Compound & Space group & System & Method & Lowest optical phonon frequency at Γ (imaginary shown as negative) [cm-1] \\
\hline
Li2GeWO6 & P4/m & - & PBEsol & -196.2 \\
4H-silicon carbide & - & under 7.5 GPa & Tersoff (force field) & 216.5 \\
SnO (tin monoxide) & - & two-dimensional (2D) nanosheet, both in-plane lattice constants changed by +2% & PET-OMAD-S (machine-learned potential) & 106.2 \\
BiGaPd3S2 & R-3m & - & SevenNet-l3i5 (machine-learned potential) & -53.25 \\
Ga5P2As2Sb & Imm2 & - & PBEsol & 48.24 \\
Pb6SSe2Te3 & C2 & - & PET-OMAD-S (machine-learned potential) & 10.51 \\
Sn2Pb2SeTe3 & Pmmm & - & MACE-MPA-0 (machine-learned potential) & -85.74 \\
BeMgSe2 & P63mc & - & PET-MAD-S 1.6 (machine-learned potential) & -96.37 \\
alpha-quartz silica & P3121 & - & vdW-DF-cx & 136.0 \\
PbSiC2 & P3m1 & -1.5% biaxial strain parallel to (10-10) & r2SCAN+rVV10 & 139.0 \\
Se (selenium) & P3121 & - & LDA & 136.5 \\
PbZrO3 (lead zirconate) & P4mm & -2% biaxial strain parallel to (001) & PBEsol & -32.33 \\